DFT results

crystal, system, theory, remark, result
"Si(111), with one F on each top Si atom", "etch step (*Si)3SiF + Cl(g) → (*Si)2SiClF + *Si• (Cl• breaking the Si-Si back bond), 1.15 nm² cell", RPBE//r2SCAN+rVV10, r2SCAN+rVV10 missed its lab check on barriers; a barrierless path may exist; its electronic state is in doubt; semilocal DFT tends to lower or remove radicals' barriers; the saddle may be that of another motion, "energy barrier referenced to an intermediate 0.34 eV; reverse activation barrier relative to an intermediate 0.37 eV; overall activation energy, taken as the largest climb from any state to a later one 0.34 eV"
Ga2O3 (amorphous), "reaction Ga-O + H2O → Ga-OH + H-O of one molecule with one Ga-O bond, scission of one 1.79 Å bond chosen for its low-energy product, with 4 O around the attacked gallium and 2 Ga subtending 103° at the leaving oxygen", rev-vdW-DF2 on r2SCAN+rVV10 geometries, "barely checked against measurements; a learned potential made the glass; other bonds change too; probably about 0.2 eV too low, to judge by coupled cluster on molecules; the search is unsure in glasses with a metal; includes the molecule's move from another atom, where it may react more easily; the attacked bond doesn't fully break", E_act with respect to the molecule's most favorable state next to the bond 0.62 eV
bare (100) face of TiN, "reaction toluidine → C7H8N* + H* (by C-H scission, with the H going to the surface's N; toluidine = p-toluidine), 1.16 nm² supercell", RPBE//r2SCAN+rVV10, r2SCAN+rVV10 missed its lab check on barriers, transition-state energy relative to the adsorbed state 1.61 eV; energy of the transition state with respect to the separated reactants 1.91 eV
amorphous SiO2 with 4.1 × 10¹⁴ Si-CH3 groups/cm², "etch step (*O)3Si(CH3) + HF(g) + H2O(g) → (*O)2SiF(CH3) + *OH + H2O(g) (HF breaking the Si-O back bond, with H2O as the proton's relay), Si center with bond distances of 1.61, 1.64 and 1.66 Å to O and 1.84 Å to C before reaction, 1.66 Å bond cleaved, 1.45 nm² simulation cell", r2SCAN+rVV10, this method missed its lab check on barriers; may include the release of crowding strain; one patch of a glass that a learned potential made; one site of one small amorphous model, ΔE‡ relative to the adsorbed reactants 0.99 eV; energy of the transition state with respect to the infinitely separated reactants -0.15 eV; backward barrier from the surface-bound products 2.19 eV
a-Al2O3 (7.2 OH/nm²), "reaction O-H* + Mo(NtBu)2(NMe2)2 → O-Mo(NtBu)2(NMe2)* + HNMe2 (Mo(NtBu)2(NMe2)2 = bis(tert-butylimido)bis(dimethylamido)molybdenum) at a full inhibitor layer of aniline (bound by aniline + OH* → C6H6N* + H2O; 4.5 per nm²), less one molecule per cell,, 1.11 nm² supercell", rev-vdW-DF2//r2SCAN+rVV10, "not checked against measurements; crowded by its periodic images; from a constrained structure, not a true saddle; one patch of a glass that a learned potential made; the slab has a lower form", transition-state energy relative to the adsorbed state 6.30 eV
a-HfO2 (6.7 OH/nm²), "reaction SiMe(NMe2)3 → SiMe(NMe2)2* + NMe2* (SiMe(NMe2)3 = tris(dimethylamino)(methyl)silane), 1.19 nm² supercell", rev-vdW-DF2//r2SCAN+rVV10, r2SCAN+rVV10 missed its lab check on barriers; one patch of a glass that a learned potential made, transition-state energy relative to the adsorbed state 1.57 eV; energy of the transition state with respect to the separated reactants 0.53 eV
amorphous Si3N4 with 4.3 NH2 and 4.3 NH per nm², "reaction APTES → SiC9H23NO3* (in which the surface's N-Si bond parts; APTES = (3-aminopropyl)triethoxysilane), 1.16 nm² cell", r2SCAN+rVV10, this method missed its lab check on barriers; crowded by its periodic images; its edge-sharing tetrahedra may be unusually reactive; one patch of a glass that a learned potential made; the slab has a lower form, transition-state energy relative to the adsorbed state 1.49 eV
Si(001) 2×1 surface without co-adsorbates, "reaction Br* + H* → HBr(g) (recombinative desorption) at neighbouring atoms of two dimers in one row (Si-Br and Ge-H), 2.36 nm² surface cell", RPBE//r2SCAN+rVV10, "r2SCAN+rVV10 missed its lab check on barriers; a state with two lone dangling bonds may have a lower, spin-polarized form; no saddle was found", activation energy Ea 1.55 eV
bare Mo(110) facet, "reaction N2H4 → NHNH2* + H* (dissociative adsorption), 1.12 nm² surface cell", r2SCAN+rVV10, this method missed its lab check on barriers, forward reaction barrier from the adsorbed state 0.60 eV; ETS − E(separated reactants) -1.29 eV; reverse barrier 1.92 eV
clean (0001) facet of Ru, "reaction C2H5S* + H2 → EtSH + H* at a full inhibitor layer of ethanethiol (bound by EtSH → C2H5S* + ½ H2; 6.3 per nm²), 1.57 nm² supercell", optB88-vdW//r2SCAN+rVV10, r2SCAN+rVV10 missed its lab check on layers' densities and losses; a lower path may exist, transition-state energy relative to the adsorbed state 0.86 eV; energy of the transition state with respect to the separated reactants 0.79 eV; largest Ea from a path minimum 1.09 eV
"otherwise H-covered Si0.75Ge0.25(001)-2×1, strained to the lattice of Si (−1.0%)", "reaction Ge2H6(g) → GeH3* + GeH3* (dissociative adsorption) at the two atoms of one dimer (bare Ge and bare Ge), 2.36 nm² cell", HSE06-D3(BJ)//r2SCAN+rVV10, r2SCAN+rVV10 missed its lab check on barriers; one random arrangement of the alloy, "forward reaction barrier from the adsorbed state 0.95 eV; ETS − E(separated reactants) 0.24 eV; overall reaction barrier, maximum energy rise from any state to a subsequent state 0.95 eV"
clean (110) facet of W, "reaction benzaldehyde → C7H5O* + H* (by C-H scission), 1.13 nm² supercell", RPBE//r2SCAN+rVV10, r2SCAN+rVV10 missed its lab check on barriers; a lower path may exist, transition-state energy relative to the adsorbed state 0.68 eV; energy of the transition state with respect to the separated reactants -1.47 eV